Computed values

crystal & system & functional & remark & result \\
\hline
reaction Cu(dmap)2* → Cu(dmap)* + dmap* on Al-terminated θ-CuAl2(001) & dmap: 1-dimethylamino-2-propoxide & harmonic transition-state theory on optB88-vdW//rev-vdW-DF2 & the same calculation in rev-vdW-DF2 missed its lab check on barriers; the saddle has no imaginary mode on a rigid slab & log10 of the forward rate constant in s⁻¹ at 200 °C 11.3; log10 of the forward rate constant in s⁻¹ at 300 °C 11.4; log10 of the forward rate constant in s⁻¹ at 400 °C 11.6; log10 of the reverse rate coefficient in s⁻¹ per surface site at 300 °C, for unit coverages of the reacting species 2.1; log₁₀ of the surface reaction probability per collision from the gas phase at 300 °C 0.0 \\
surface reaction CH$_{2}$CH* + O* ⟶ C$_{2}$H$_{2}$* + OH* on the Rh(211) slab & - & harmonic transition-state theory on RPBE//rev-vdW-DF2 & - & log10(k$_{f}$/s⁻¹) at 200 °C, per site at unit coverages -2.4; log10(k$_{f}$/s⁻¹) at 300 °C, per site at unit coverages 0.2; log10(k$_{f}$/s⁻¹) at 400 °C, per site at unit coverages 2.0; log10 of the reverse rate coefficient in s⁻¹ per surface site at 300 °C, for unit coverages of the reacting species -1.8 \\
the reaction SiBr2I* → SiBr2* + I* on Si-terminated tetragonal WSi2(112) & - & harmonic transition-state theory on rev-vdW-DF2 & this method missed its lab check on barriers & log10 of the forward rate constant in s⁻¹ at 200 °C 11.7; log10 of the forward rate constant in s⁻¹ at 300 °C 11.9; log10 of the forward rate constant in s⁻¹ at 400 °C 11.9; log10 of the reverse rate coefficient in s⁻¹ per surface site at 300 °C, for unit coverages of the reacting species 7.3 \\
reaction MoCl5* + H* → MoCl4* + HCl* on Si-terminated tetragonal MoSi2(112) precovered with 7.3 H per nm² & 1.24 nm² cell & harmonic transition-state theory on RPBE//rev-vdW-DF2 & the layer rearranges into a higher form than its reference, and a lower one may exist; it may split as it lands; the surface itself rearranges; the barrier may be too low, as DFT didn't follow the whole path; DFT didn't follow the whole path; may be too fast, as any rise to the separated fragments isn't counted & log10(k$_{f}$/s⁻¹) at 200 °C, per site at unit coverages -8.6; log10(k$_{f}$/s⁻¹) at 300 °C, per site at unit coverages -4.8; log10(k$_{f}$/s⁻¹) at 400 °C, per site at unit coverages -2.2 \\